Calculated properties

[PBE0-D3(BJ)] gaseous Si(CH2tBu)F3: interatomic distance between the central silicon atom and the carbon atom of the ligand = 1.838 Å, interatomic distance between the central silicon atom and the fluorine atom of the ligand = 1.581 Å, IAO charge on the central Si = 1.92 e, q(Si) of the central atom from Bader analysis = 3.20 e